Computed values

crystal; symmetry; system; theory; remark; result; experiment
Fr2KAlCl6; Fm-3m; Sr substituting for K, 1 in 4; DFT-HSE06; -; "theoretical widest gap near the Fermi level 5.559 eV; theoretical gap between filled and empty levels 0.000 eV"; -
rock-salt ZrN; Fm-3m, no. 225; (0 0 1) face, thickness t = 9.1 Å; AM05; -; surface energy 1.68 J/m2; -
Ir4NiCuGa2; P4/mmm, no. 123; neutral nickel-on-gallium antisite defect (Ni_Ga) (site 2 of 2), 32-atom cell, μ_i = μ_i(pure element); DFT-PBEsol; -; defect formation energy 1.52 eV; -
RbKMgH4; I4mm; -; PBEsol+D3(BJ); doubtful: it includes the strain energy of another functional's geometry; energy of formation -0.33 eV/atom; -
VCu2; I4/mmm, no. 139; (0 0 1) face, thickness t = 11.3 Å; DFT-r2SCAN; -; density of states within about 0.2 eV of the Fermi level 1.041 states/eV per atom; -
Ba2V2O5; P4/mmm; Ti substituting for V, 1 in 8; AM05; -; "density of states within about 0.4 eV of the Fermi level 0.546 states/eV per atom; spin polarisation near the Fermi level 47.46 %; largest spin moment on one atom 1.940 μB"; -
ScTaO4; P2/m, no. 10; neutral vacancy on the scandium sublattice (V_Sc), 24-atom supercell; r2SCAN+rVV10; -; "net spin moment of the cell 3 μB; largest spin moment on one atom 0.401 μB"; -
Fe3SnGe; R-3m, no. 166; (10-11) face, thickness t = 17.0 Å; DFT-r2SCAN; -; "density of states within about 0.2 eV of the Fermi level 0.519 states/eV per atom; spin polarisation near the Fermi level -22.90 %; largest spin moment on one atom 2.969 μB"; -
Ra2CaPtO6; Fm-3m; Cl substituting for O, 1 in 24; optB86b-vdW; -; density of states within about 0.4 eV of the Fermi level 0.646 states/eV per atom; -
TiNb2Mn3; P4/mmm; -; DFT-r2SCAN; -; "density of states within about 0.4 eV of the Fermi level 0.564 states/eV per atom; spin polarisation near the Fermi level -29.17 %"; -
Ta4InC2As; P-6m2, no. 187; neutral indium-on-arsenic antisite defect (In_As), 32-atom supercell; DFT-r2SCAN; -; "mean outward shift of the defect site's first shell of neighbours 0.121 Å; largest shift of a host atom 0.126 Å"; -
D022 NbAl3; -; antimony substitutional on aluminum (Sb_Al) (site 1 of 2), 1/27 substitution; DFT-PBEsol; -; substitution energy 1.92 eV; -
MgZn2Hg2Se2Te3; P1; -; PET-MAD-S 1.6+D3(BJ) (machine-learned potential); -; elastic Debye temperature 180.8 K; -
HfZr2In; P4/mmm; -; DFT-PBEsol; -; density of states within about 0.4 eV of the Fermi level 0.878 states/eV per atom; -
SrLaCu2Sb2; P-3m1; (11-20) surface, 8.8 Å film; N12-SX; -; theoretical band gap 0.00 eV; -
Al6As5Sb; R3, no. 146; neutral vacancy on the aluminum sublattice (V_Al) (site 4 of 4), 48-atom supercell; MS2; -; "theoretical widest gap near the Fermi level 1.735 eV; theoretical gap between filled and empty levels 0.000 eV"; -
Pt5Ag4; I4/mmm, no. 139; -; SG4; doubtful: it includes the strain energy of another functional's geometry; energy of formation 0.04 eV/atom; -
NiNbP2; P6_3/mmc, no. 194; tantalum substitutional on niobium (Ta_Nb), 1/8 substitution; DFT-r2SCAN; -; "lattice constant a 3.374 Å; lattice constant c 11.38 Å; mean distance from the doped site to its 8 nearest neighbours 2.611 Å; change in volume per atom -0.048 %"; -
SrRuPb2O6; P2_1/c, no. 14; -; DFT-PBEsol; -; "density of states within about 0.4 eV of the Fermi level 0.374 states/eV per atom; spin polarisation near the Fermi level 12.32 %; largest spin moment on one atom 1.174 μB"; -
EuBrI; Pnma, no. 62; chlorine substitutional on bromine (Cl_Br), 1/8 substitution; DFT-r2SCAN; -; substitution energy -0.45 eV; -
Ti3In2; -; film, in (10-11) orientation,, film thickness ~8 Å, {411}-oriented with respect to the parent cubic axes, Al in place of the outermost In; MGGAC; -; "density of states within about 0.2 eV of the Fermi level 0.615 states/eV per atom; spin polarisation near the Fermi level 0.30 %; largest spin moment on one atom 1.112 μB"; -
2H-TaSe2; P6_3/mmc, no. 194; -; rVV10; -; "lattice constant a 3.496 Å; lattice constant c 13.07 Å"; a = 3.436 Å (2H (C27))
MgSn2; R32; neutral Sn-on-Mg antisite, 24-atom cell; DFT-PBEsol; doubtful; density of states within about 0.4 eV of the Fermi level 0.434 states/eV per atom; -
YU3Bi4; Pm-3m, no. 221; -; DFT-PBEsol; -; "density 11.20 g/cm³; mean distance to the nearest neighbour 3.120 Å; lattice constant a 6.239 Å; mean distance from U to its 6 nearest neighbours 3.120 Å; mean distance from Y to its 6 nearest neighbours 3.120 Å"; -